Computed values

crystal	space group	case	functional	remark	result
Ge2 Np1 Pd2	I4/mmm	-	DFT-LDA	-	mean atomic volume 17.2 Å³ per atom
Bi3 Pd4 (101)	I4/mmm	film thickness 7.0 Å	DFT (PBEsol)	-	workfunction 4.46 eV
Cl2 Cs2 I2 Sn1	I4/mmm	neutral Sn_I, 35-site supercell, all Δμ = 0 relative to the elemental phases	WC	doubtful: it includes the strain energy of another functional's geometry	defect formation enthalpy ΔHf 4.36 eV
CaWO4	C2/c	Lu substituting for Ca, 1 in 4	DFT (r2SCAN)	doubtful: differences from other cells or methods may come from unequal k-meshes, smearings or other settings	largest local spin magnetic moment μ_spin 0.395 Bohr magnetons